Computed values

Task: estimate the HISS result for the Cl_O defect in a-In-Ga-Zn-O with a cation ratio of In:Ga:Zn = 1:3:2 (at an O site originally bonded to Ga at 1.85 Å, In at 2.09 Å, In at 2.09 Å) (remark: a learned potential made the glass; not checked against measurements; one site in one model; one of its charges may have a lower form).
Answer: E$_{c}$ − ε(+/−) -0.15 eV

Task: estimate the HSE06 at r2SCAN's lattice result for the Si-Nb pair (Si$_\text{Hf}$–Nb$_\text{Hf}$) in monoclinic HfO$_{2}$ (P2$_{1}$/c) (charge 0, C1 symmetry, local vibrational mode: the highest of 2, mainly a stretch of O-Si) (remark: its lab check passed, but had no case like this).
Answer: harmonic frequency ω 944 cm⁻¹

Task: estimate the rev-vdW-DF2 result for solid C3H6AsN (SMILES C[As](C)C#N) (molecular crystal, space group P-1, 2 formula units per primitive cell) (remark: this method missed its lab check on differences between like compounds; melting and decomposition are ignored; the crystal's vibrations may need more k-points; this functional's sublimation energies depend on the pseudopotentials).
Answer: log10 vapour pressure (Pa) at -25 °C -0.1, log10 vapour pressure (Pa) at 25 °C 2.4, log10 vapour pressure (Pa) at 75 °C 4.1 and T$_{sub}$ at a vapor pressure of 1 Torr 292 K

Q: What does r2SCAN give for substitutional Zn on the Si site at the 90° Shockley partial dislocation in Si (Fd-3m) (Burgers vector 1/6⟨112⟩, line along ⟨110⟩, glide plane (111), core structure: glide set, with the double-period reconstruction, one defect per 15.4 Å of line) (remark: not checked against measurements)?
A: The charge transition level ε(0/-1) at the dislocation core, relative to the bulk VBM is 0.42 eV, the +1/0 charge-state transition energy in the bulk crystal, away from the dislocation, referenced to the bulk valence band edge is 0.01 eV, the 0/-1 charge-state transition energy in the bulk crystal, away from the dislocation, referenced to the bulk valence band edge is 0.16 eV and the -1/-2 charge-state transition energy in the bulk crystal, away from the dislocation, referenced to the bulk valence band edge is 0.45 eV.